When the reaction [C5HF6O2]* + MoCl5 → Cl* + [C5HF6O2]MoCl4 at a full inhibitor layer of hexafluoroacetylacetone (enol) (bound by Hhfac + NH2* → C5HO2F6* + NH3; 1.7 per nm²) on amorphous Si3N4 with 4.3 NH2 and 4.3 NH per nm² (1.16 nm² cell) is calculated with optB88-vdW//r2SCAN+rVV10 (remark: not checked against measurements; a higher saddle may lie on the way; its edge-sharing tetrahedra may be unusually reactive; one patch of a glass that a learned potential made; the slab has a lower form), the transition-state energy (relative to the separated reactants) is 1.52 eV and the activation barrier (from the adsorbed state) is 2.32 eV.